| Crystal | System | Functional | Remark | G$_{rel}$ of the reactant complex (RC) at 25 °C, with the infinitely separated reactants set to zero [kJ/mol] | Relative Gibbs energy of TS1 (Si-O bond forming and H transfer, 25 °C, separated reactants taken as zero) [kJ/mol] | Relative Gibbs energy of intermediate 1 (adduct, 25 °C, separated reactants = 0) [kJ/mol] | G(TS2) − G(separated reactants) for H transfer at 25 °C [kJ/mol] | Gibbs free energy of the second intermediate (adduct) relative to the separated reactants at 25 °C [kJ/mol] | Gibbs free energy of TS3 (Si-N bond cleavage) relative to the separated reactants at 25 °C [kJ/mol] |
|---|---|---|---|---|---|---|---|---|---|
| the aqueous cleavage of the Si-N bond of Si(OH)3-NHSiF3 (a cluster model of silicon nitride) by OH⁻ | 3 further explicit waters, etchant at 1 mol/L, associative path | ωB97M-V/SMD//B3LYP-D4 | this method missed its lab check | -22.3 | 35.3 | 3.9 | 54.6 | 54.5 | 56.0 |